According to v2-sregTM, Cr3 Rh4 (space group I4/mmm) (+3% biaxial strain in the (001) plane) has a D(E) averaged from about 0.2 eV below to about 0.2 eV above EF of 1.186 states/eV per atom.